DFT results

CdSe2Te2Zn3 [R3m], [11-20] axis strained uniaxially by +1.5% | hybrid DFT (HSE06) (remark: without LO-TO splitting) | highest optical phonon frequency at Γ 222 cm^-1
CuMoPt2 [P4/mmm] | EAM (force field) (remark: without LO-TO splitting) | highest optical phonon frequency at Γ 209 cm^-1
MgO3Sn [P21/m], cell parameters taken from MgGeO3 | r2SCAN+D3(BJ) (remark: without LO-TO splitting) | highest optical phonon frequency at Γ 839 cm^-1
ε-NTa [P-62m], at p = 8 GPa | WC | average DOS within approximately ±0.2 eV of the Fermi level 0.096 states/eV per atom
Al3Co4Ti [I4/mmm] | AM05 (remark: doubtful: it includes the strain energy of another functional's geometry) | formation energy -0.63 eV atom⁻¹
Br3I5O2W2 [P1] | hybrid DFT (HSE06) | computed Eg 0.65 eV
CdHg2SeTe3Zn [Pmm2] | rev-vdW-DF2 | formation energy -0.26 eV atom⁻¹
AgBaC2 [P4/mmm] | WC | average DOS within approximately ±0.2 eV of the Fermi level 0.960 states/eV per atom | elastic modulus C11 172.5 GPa | elastic modulus C12 74.60 GPa | elastic modulus C13 38.47 GPa | elastic modulus C33 94.74 GPa | elastic modulus C44 28.70 GPa
AuSn2Zr [P4/mmm] | DFT-LDA | volume per atom 20.1 Å3/atom
Ta4GeSi7 [P4mm] | DFT (PBEsol) | bulk resistivity at room temperature 10.2 μΩ-cm
Mo2RhS2Se4 [P3m1] | rVV10 | average DOS within approximately ±0.2 eV of the Fermi level 0.309 states/eV per atom
Mg4S2SeTe [R3m] | PET-MAD-S 1.6 (machine-learned potential) | bulk elastic modulus 48 GPa
AgMg2Pd [Fm-3m] | EAM (force field) | volume per atom 18.8 Å3/atom
Ir2Ti [Cmmm] | PET-OMat-S (machine-learned potential) | formation energy -0.78 eV atom⁻¹
Ga2Al2BN5 [R3m] | DFT (PBEsol) | volume per atom 9.9 Å3/atom
In5NP4 [R3m], +3% uniaxial strain along [0001], other dimensions held | DFT (r2SCAN) | strain energy 9.257 meV per atom | stress along the uniaxial loading direction (positive for tension) 4.101 GPa